DFT results

compound  space group  case  method  theoretical band gap [eV]
ordered Hf0.5Zr0.5N  P4/mmm  +3% biaxial strain in the (001) plane, other dimensions held  DFT-PBEsol  0.00